First-principles data

formula  space group  system  theory  remark  result
Ag₂RuS₂F₄  C2/m, No. 12  -  r²SCAN+rVV10  -  atomic volume 15 Å³ per atom
Hf2TaSnS8  P3m1  La substituting for Hf (site 2 of 2), 1 in 8  rVV10  -  DOS within ~0.4 eV of E_F 0.296 states/eV per atom
Rh₂Mo  Cmcm, No. 63  neutral molybdenum vacancy, Rh-rich limit, 36-atom supercell  hybrid DFT (HSE06)  doubtful: it includes the strain energy of another functional's geometry  ΔE_f 3.1 eV
ordered Hf₀.₅Zr₀.₅SnSe₄  P3̄m1, No. 164  arsenic-for-selenium substitution (site 2 of 4), site fraction 1/24  rev-vdW-DF2  doubtful: the moment doesn't fit the electron count, so bands are partly filled on this k-mesh  calculated energy of the lowest unoccupied state relative to the highest occupied state 0.000 eV
FeCrTl₂F₆  I4/mmm, No. 139  neutral iron self-interstitial, 30-atom simulation cell  DFT (PBEsol)  -  maximum change in position of a host atom 0.884 Å
strontium tellurate  P2/c, No. 13  (010) surface plane, d_slab = 18.1 Å  PBEsol+D3  -  electron affinity 3.5 eV
CuW₄Ta₅  P4/mmm, No. 123  (110) surface plane, d_slab = 6.8 Å  hybrid DFT (HSE06)  -  calculated band-gap energy 0.0 eV
CoRh₂Mo  Amm2, No. 38  -  hybrid DFT (HSE06)  -  calculated band-gap energy 0.0 eV
CuCsF₃  P4/mbm, No. 127  (101) surface plane, d_slab = 8.4 Å  DFT (PBEsol)  -  DOS within ~0.2 eV of E_F 0.227 states/eV per atom; spin polarization around the Fermi energy -53.91 %; highest spin magnetic moment among all atomic sites 0.424 μ_B
SnHf₂S₄Se₂  Cm, No. 8  -  r²SCAN+D3(BJ)  -  directionally averaged hole effective mass (harmonic mean) 0.966 m_0
Mg4Pt2PdAu  R-3m  Cu substituting for Pt, 1 in 8  rev-vdW-DF2  -  DOS within ~0.4 eV of E_F 0.332 states/eV per atom
Ta2TiC3  P-3m1  Cl substituting for C (site 4 of 4), 1 in 24  SCAN+rVV10  -  DOS within ~0.4 eV of E_F 0.236 states/eV per atom
ordered Ba₂.₅Sr₀.₅S₂O  C2/m, No. 12  -  PBE0-1/3+SOC  -  calculated band-gap energy 4.3 eV
CoHf₃  Cmcm, No. 63  rhodium-for-cobalt substitution, 25% Rh doping  DFT (PBEsol)  -  DOS within ~0.4 eV of E_F 1.133 states/eV per atom
In₂ZnPdPt₂Ti₃  Amm2, No. 38  neutral platinum vacancy, 27-atom simulation cell  DFT (r2SCAN)  -  mean outward displacement of first-shell atoms from the defect site -0.049 Å; maximum change in position of a host atom 0.168 Å
Ba₄B₂N₄O  Cmce, No. 64  aluminum-for-boron substitution, site fraction 1/8  DFT (PBEsol)  doubtful: the cell isn't fully relaxed  calculated largest E_g near the Fermi energy 2.178 eV; calculated energy of the lowest unoccupied state relative to the highest occupied state 2.178 eV
BaYBSe4  P21/m  Cl substituting for Se (site 1 of 3), 1 in 16  optB88-vdW  -  calculated energy of the lowest unoccupied state relative to the highest occupied state 0.339 eV
ordered MoSe₀.₅Te₁.₅  C2/m, No. 12  nanosheet, 1-layer slab  HSE12  -  calculated band-gap energy 1.7 eV
LaAuSn  F-43m  (110) surface, 7.3 Å film  r²SCAN+D3(BJ)  -  work function 3.7 eV
Sn2Ge3Se4Te  Cm  (010) surface, 4.1 Å film  hybrid DFT (HSE06)  -  calculated lowest direct bandgap 1.597 eV
Mg12InSn3  P4/mmm  neutral Sn-on-Mg antisite (site 3 of 5), 32-atom cell  DFT (r2SCAN)  -  DOS within ~0.4 eV of E_F 0.336 states/eV per atom
Co₃RuSi₈  Fmmm, No. 69  gold-for-cobalt substitution (site 2 of 2), site fraction 1/6  DFT (LDA)  -  DOS within ~0.4 eV of E_F 0.357 states/eV per atom
V₂Ti₂CN₃  R3̄m, No. 166  -  DFT (r2SCAN)  -  DOS within ~0.2 eV of E_F 0.552 states/eV per atom
cesium dihydrogen phosphate  Fdd2, No. 43  -  MGGAC  doubtful  directionally averaged hole effective mass (harmonic mean) 5.521 m_0
Sc3Ga2N5  Immm  (001) surface, 7.7 Å film  hybrid DFT (HSE06)  -  calculated lowest direct bandgap 0.913 eV
ZnAuMgBa  R3m, No. 160  (112̄0) surface plane, d_slab = 9.4 Å  DFT (LDA)  doubtful: it includes the strain energy of another functional's geometry  surface energy σ 0.8 J m-2
CoFe₆Ge  R3̄m, No. 166  aluminum-for-iron substitution (next to 3 Co, 10 Fe and 1 Ge), site fraction 1/24  optB86b-vdW  -  DOS within ~0.4 eV of E_F 0.779 states/eV per atom; spin polarization around the Fermi energy -26.53 %; total spin magnetic moment of the cell 59.1 μ_B; highest spin magnetic moment among all atomic sites 2.483 μ_B
Ga₂Se₂Te  I4₁md, No. 109  mercury-for-gallium substitution, site fraction 1/16  DFT (r2SCAN)  -  ΔE_sub 1.8 eV
In₃Pt₂  -  (0001)-oriented film, film thickness ~11 Å  DFT (PBEsol)  -  unit cell dimension a 4.543 Å; mean distance to the closest neighbouring atom 2.748 Å; thickness between the outermost atoms 9.410 Å
Cd2CuP2O8  P-1  (001) surface, 6.5 Å film  DFT (LDA)  -  total magnetic moment per atom 0.0 μ_B/atom
PbCdSnS3  P3m1  -  DFT (r2SCAN)  -  heat of formation -0.6 eV atom⁻¹
AgBaF₆  C2/m, No. 12  -  r²SCAN+D3(BJ)  -  atomic volume 15 Å³ per atom